Calculated properties

Q: What does PBE give for an aluminum-on-zinc substitution in ZnN2O6 (Pa-3, no. 205) (1 out of 4) (remark: doubtful: it includes the strain energy of another functional's geometry)?
A: The substitutional energy is -1.18 eV.

Q: What does optB88-vdW give for TiNbN2 (001) (I41/amd, no. 141) (film 6.4 angstroms in thickness) (remark: doubtful)?
A: The vacuum work function is 3.20 eV.